Crystal, Space group, Theory, Result
CoPd3Ni4, #123, MS-PBEl, magnetization M 0.8 μB/atom
ordered Hf0.5Ti0.5Pd2, #123, DFT (r2SCAN), mean atomic volume 16 Å³/atom
Au2Cu3NiSn2, #38, HSE12+SOC, calculated VBM–CBM gap 0.0 eV
Bi3AsS3, #11, DFT (r2SCAN), K_0 26 GPa